r2SCAN predicts that an extra Rh atom in amorphous Ta4N (relaxed from the largest voids, mean over sites) (remark: this method missed its lab check; a learned potential made the glass; single hops understate the barrier to diffusion) has an energy barrier of the most facile single hop of 2.28 eV and a solution energy at the saddle point of the lowest-barrier hop, relative to bulk Rh of 1.13 eV.
PBEsol on r²SCAN+rVV10 geometries gives the wurtzite phase of bulk ZnO (at zero stress) (remark: not checked against measurements) an optical permittivity normal to (0001) of 4.97.